First-principles data

Q: What does hybrid DFT (HSE06) give for BeCdSe2 (I-42d)?
A: The theoretical band gap is 2.81 eV.